Computed values

RuCu4Ni4 (I4/mmm) was studied in GGA-PBEsol, where its total magnetic moment per atom equals 0.37 Bohr magnetons per atom.